First-principles data

CuGaOS in P21/c / r2SCAN / magnetic moment per atom 0.00 Bohr magnetons per atom
anatase titanium dioxide in I4$_{1}$/amd / r2SCAN / magnetic moment per atom 0.00 Bohr magnetons per atom
K2LiGaF6 in Fm-3m / r2SCAN / magnetic moment per atom 0.00 Bohr magnetons per atom
TaTiSi in Fmmm / r2SCAN / magnetic moment per atom 0.00 Bohr magnetons per atom